First-principles data

Formula & Symmetry & Theory & Width of the hyperbolic region [eV] & Average interband ε₂ between 800 and 2500 nm \\
\hline
CaSnSb & Cmcm & r2SCAN+rVV10 & 0.00 & 36 \\
La4AsPTe2 & P2/m & r2SCAN+rVV10 & 0.00 & 5.3 \\
Ni-Rh compound NiRh$_{4}$ & Immm, orthorhombic & r²SCAN & 0.00 & 101 \\
Mg-Sn-Bi compound Mg$_{8}$Sn$_{2}$Bi & C2/m, monoclinic & r²SCAN & 0.00 & 54 \\